Calculated properties

Within DD-r2SCANH with spin-orbit coupling, tetragonal sodium cadmium oxide Na2CdO2 [I4/mmm] is found to have a DD-r²SCANH Eg(min. direct) − Eg(fundamental) of 0.16 eV. orthorhombic BaTiB2O6 [Pmn21] was studied in HSE06, where its theoretical energy band gap equals 5.3 eV. Within r2SCAN+rVV10, TaIrSn [F-43m] is found to have a crystallographic density Dx of 13.87 g/cc, an energy relative to competing phases of -167 meV atom⁻¹ and an E_coh of 7.08 eV atom⁻¹. orthorhombic barium nickel silicide BaNiSi [Pnma] was studied in r2SCAN+rVV10, for the best-conducting or the mean polarisation, where its lowest plasmon excitation energy (polarization-averaged or polarized along the best-conducting direction) equals 10.64 eV. hexagonal intermetallic Ca5HgBi3 [P63/mcm] was studied in r2SCAN+rVV10, where its magnetization M equals 0.0 μB/atom. Within r2SCAN, triclinic VH2BO5 [P-1] is found to have a cell volume per atom of 9 A^3/atom. Within r2SCAN, hexagonal intermetallic AuIn [P63/mmc] is found to have a cell volume per atom of 22 A^3/atom. In the lab, GaP (F-43m) shows a band gap of 2.27 eV. Within DD-RSH-CAM with spin-orbit coupling, the gallium phosphide GaP is found to have a theoretical energy band gap of 2.3 eV.